Computed values

According to DD-RSH-CAM, a Cr dopant on a Bi site (CrBi) in rhombohedral bismuth telluride (R-3m, #166) has a closest chromium–tellurium distance, charge state 0 of 2.82 Å, a displacement of Cr from the lattice site in charge state 0 of 0.31 Å, a closest chromium–tellurium distance, charge state -1 of 2.90 Å and a displacement of Cr from the lattice site in charge state -1 of 0.20 Å.